Calculated properties

At the MS0 level, a neutral vacancy on the Mg sublattice (VMg) in tetragonal ordered Mg₀.₂₅Cd₀.₂₅Zn₀.₅O [I-4, no. 82] (32-atom supercell) shows a net magnetic moment of the simulation cell (spin only) of 2 Bohr magnetons and a maximum site-projected spin moment of 0.407 Bohr magnetons.
According to r²SCAN, tetragonal intermetallic Sc₆IrRh₃Sn₂ [I4mm, no. 107] has an enthalpy of formation of -0.9 eV per atom.
At the GGA-PBEsol level, the (100) surface of Hf2Rh2In [P4/mbm] (7.5 Å film) shows a surface energy of 2.0 J m⁻².
At the HSE06 level, the (010) facet of monoclinic YHOS [P2₁/m, no. 11] (3.9-Å-thick slab) shows a valence band maximum below the vacuum level of 5.7 eV.
According to GGA-PBEsol, a neutral Rh-on-Pt antisite (site 2 of 2) in MnRhPt6 [I4/mmm] (32-atom cell) has a density of electronic states g(E) within roughly 0.4 eV on either side of the Fermi level of 1.140 states/eV per atom, a net magnetic moment of the simulation cell (spin only) of 0.000 Bohr magnetons and a maximum site-projected spin moment of 3.884 Bohr magnetons.
According to HSE06+D3, a Te atom occupying a S lattice site (TeS) (4-fold site) in tetragonal Bi₂OS₂ [P4/nmm, no. 129] (25% Te doping) has a unit cell dimension a of 3.982 Å, a c of 14.88 Å, an average bond length at the dopant site (4 nearest neighbors) of 3.038 Å and an atomic volume change ΔΩ/Ω0 of 9.488 %.
According to HSE06, the (001) surface of Pd4Cu5 [Immm] (10.6 Å film) has a density of electronic states g(E) within roughly 0.2 eV on either side of the Fermi level of 0.282 states/eV per atom.
At the r²SCAN level, BaAgBi [P-6m2] shows a density of electronic states g(E) within roughly 0.4 eV on either side of the Fermi level of 0.141 states/eV per atom.
At the r2SCAN+D3(BJ) level, monoclinic Zr₂HfSe₂Te₄ [Cm, no. 8] shows a mean atomic volume of 29 Å³ per atom.
At the r2SCAN+rVV10 level, Rb substituting for Ba in BaLa2S4 [I-42d] (1 in 4) shows a calculated largest eigenvalue gap in the neighborhood of the Fermi level of 2.386 eV and a calculated energy of the lowest unoccupied state relative to the highest occupied state of 0.000 eV.
At the r²SCAN level, the (001) surface of Sc3SeS2 [Immm] (22.2 Å film) shows a density of electronic states g(E) within roughly 0.2 eV on either side of the Fermi level of 0.618 states/eV per atom.
At the GGA-PBEsol level, Sc substituting for Ti (site 1 of 2) in TaTi3C4 [Cmmm] (1 in 12) shows a density of electronic states g(E) within roughly 0.4 eV on either side of the Fermi level of 0.219 states/eV per atom.
At the HSE06 level, the (110) surface of Cs2SiH6 [Fm-3m] (8.9 Å film) shows a film thickness t from the outermost nuclear positions of 8.135 Å and a shortest interatomic contact of 1.583 Å.
According to SevenNet-l3i5 (machine-learned potential), tetragonal intermetallic Hf₅CoZn₄ [P4/mmm, no. 123] (remark: doubtful: it relaxed to a cell whose proportions differ from the given one's by over 8%) has a lowest zone-center optical phonon frequency (negative if imaginary) of 26.12 cm⁻¹.
At the MACE-MPA-0 (machine-learned potential) level, triclinic Co₂La₂B₃C [P1, no. 1] shows an enthalpy of formation of -0.3 eV per atom.
According to r2SCAN+SOC, neutral Ag on the Sc site (AgSc) in tetragonal intermetallic La₂ScAg [P4mm, no. 99] (32-atom cell, chemical potentials of the pure elements) (remark: doubtful: it includes the strain energy of another functional's geometry) has an energy of formation of 0.2 eV.
At the GGA-PBEsol level, orthorhombic platinum palladium germanide (PtPdGe₂) [Pmn2₁, no. 31] shows a calculated Eg of 0.0 eV.
At the SG4 level, the (10-10) surface of Sc4Rh2CuZn [R-3m] (5.3 Å film) shows a calculated Eg of 0.0 eV.
According to PBEsol+SOC, CoSb2O6 [P-31m] (remark: not the ground state; doubtful: the gap is so narrow that the bands may be inverted) has a me* of 0.35 m_0.
According to GGA-PBEsol, the (11-20) facet of rhombohedral intermetallic CoCuAl₃ [R3m, no. 160] (8.2-Å-thick slab) has a workfunction of 4.1 eV.
According to MS0, Te substituting for P in In5P2As3 [C2] (1 in 6) (remark: doubtful: it includes the strain energy of another functional's geometry) has a ΔE_sub of 0.7 eV.
According to GGA-PBEsol, Ga substituting for Hg in HgZn3Te4 [Pmn21] (1 in 4) (remark: doubtful) has a ΔE_sub of 0.4 eV.
According to SevenNet-0+D3(BJ) (machine-learned potential), tetragonal intermetallic Ti₃Ni₄Bi₄ [I-42m, no. 121] has an elastic stiffness c44 of 22.54 GPa, a maximum zone-centre vibrational frequency of the computational cell of 237.6 cm⁻¹, a Poisson's ratio (Voigt–Reuss–Hill average) of 0.387, a longitudinal sound velocity vl (polycrystalline) of 4.154 km s⁻¹, a polycrystalline transverse sound velocity of 1.783 km s⁻¹ and a Debye temperature from elastic constants of 223.5 K.
According to AM05, a neutral vacancy on the As sublattice (VAs) (next to 4 In) in rhombohedral ordered In₀.₄Al₀.₆P₀.₂As₀.₈ [R3m, no. 160] (40-atom supercell) (remark: doubtful: the moment doesn't fit the electron count, so bands are partly filled on this k-mesh) has a net magnetic moment of the simulation cell (spin only) of 0.551 Bohr magnetons and a maximum site-projected spin moment of 0.125 Bohr magnetons.
According to r2SCAN+rVV10, spinel Ni₂GeO₄ has a maximum site-projected spin moment of 1.675 Bohr magnetons. Experimentally, it has an ordered moment of 2.2 μB (cubic, for Ni, 4.2 K).
At the MS2 level, an Y atom occupying a Te lattice site (YTe) in alpha-TeO₂ (1-in-8 replacement) shows a calculated largest eigenvalue gap in the neighborhood of the Fermi level of 3.040 eV and a calculated energy of the lowest unoccupied state relative to the highest occupied state of 0.000 eV. Experimentally, undoped TeO2 (α, P41212) has an optical gap of 3.75 eV.
At the vdW-DF-cx level, the (100) surface of TaCo2Ni [I-4m2] (3.6 Å film) shows a magnetic moment of 0.2 Bohr magnetons per atom.
According to r²SCAN, a Fe atom occupying a Ni lattice site (FeNi) in orthorhombic nickel silicide (NiSi) [Pmmn, no. 59] (1-in-16 replacement) has a unit cell dimension a of 2.958 Å, a b-axis length of 3.270 Å, a c of 4.670 Å, an average bond length at the dopant site (6 nearest neighbors) of 2.310 Å and an atomic volume change ΔΩ/Ω0 of -0.132 %.
According to HSE06, Ga substituting for Zn (site 3 of 4) in Cd4Zn4S7Se [P3m1] (1 in 12) has a calculated largest eigenvalue gap in the neighborhood of the Fermi level of 1.525 eV and a calculated energy of the lowest unoccupied state relative to the highest occupied state of 0.000 eV.
At the PET-MAD-S 1.6 (machine-learned potential) level, rhombohedral sodium actinium telluride (NaAcTe₂) [R-3m, no. 166] shows a mean atomic volume of 36 Å³ per atom.
According to HISS, the (11-20) facet of rhombohedral yttrium gold oxide (YAuO₂) [R-3m, no. 166] (12.4-Å-thick slab) has an EA of 1.5 eV.
At the rev-vdW-DF2 level, trigonal titanium hafnium sulfide (TiHf₂S₆) [P-31m, no. 162] shows an enthalpy of formation of -1.6 eV per atom.